According to an optimally tuned hybrid (PBE-based), zinc cyanamide (ZnCN₂) in I-42d, no. 122 has an optimally tuned short-range exact-exchange fraction of 30.4 % and a ⟨r²⟩ − ⟨r⟩² of the Wannier function used for tuning of 1.20 Å².